Within rigid-ion Morse (force field), ordered Ge0.25Si0.75O2 (No. 12) ((100) in-plane biaxial strain of +0.75%) is found to have an E(ε) − E(0) of 1.779 meV/atom and an average in-plane stress (tensile positive) of 4.384 GPa.